According to r2SCAN, the (1 0 1̄) facet of Y-Mg compound YMg₅ (space group P2₁/m, no. 11) has a workfunction of 3.55 eV.